Simulation summary

Compound; Space group; System; Method; Result
InBP2; R3m; +1.5% biaxial strain parallel to (10-10); PBE; "DOS within ~0.2 eV of E_F 0.067 states/eV per atom; strain energy 4.598 meV/atom; mean in-plane normal stress in the tension-positive convention 2.671 GPa"
In2BSb3; Imm2; under uniaxial strain of +2.4% in the [001] direction; LDA (VWN); DOS within ~0.2 eV of E_F 0.083 states/eV per atom
V4GeSn3; Cm; -; r2SCAN; DOS within ~0.2 eV of E_F 0.818 states/eV per atom
NaSb; P4/mmm; using the NaBi cell parameters; LDA+SOC; "DOS within ~0.2 eV of E_F 0.377 states/eV per atom; mean magnitude of the group velocity on the Fermi surface 9.490 10⁵ m/s"